Computed values

[vdW-DF-cx] trigonal PdNi7Se8 [#164] (remark: doubtful: it includes the strain energy of another functional's geometry): energy of mixing from PdSe and NiSe in the P63/mmc structure = 16.52 meV/atom
[HSEsol] orthorhombic Ga3InN2As2 [#35], carbon dopant on a nitrogen site, on 1 of 8 sublattice sites: density of states within about 0.4 eV of the Fermi level = 0.109 states/eV per atom